Computed values

Crystal; Symmetry; System; Method; Result
L12 Ir3Zr; Pm-3m; cell parameters taken from ZrPt3; WC; "density of states within about 0.2 eV of the Fermi level 0.744 states/eV per atom; mean Fermi velocity 4.884 10⁵ m/s"
Ba2HgO3; R-3m; -; GGA-PBEsol; volume 22.4 Å³ per atom
orthorhombic Ba4Hf3O12Ti; Amm2; -; MACE-MPA-0 (machine-learned potential); "shear modulus (Hill average) 90.56 GPa; Young's modulus (Hill average) 224.8 GPa; Poisson's ratio (Hill average) 0.241; longitudinal speed of sound in a polycrystal 5.935 km/s; transverse speed of sound in a polycrystal 3.465 km/s; elastic Debye temperature 468.3 K"
orthorhombic GaLiSrZn2; Imm2; -; GGA-PBEsol; "density of states within about 0.2 eV of the Fermi level 0.549 states/eV per atom; Drude plasma energy (mean over directions) 5.397 eV; resistivity times mean free path, ρλ (mean over directions) 11.75 10⁻¹⁶ Ω m²"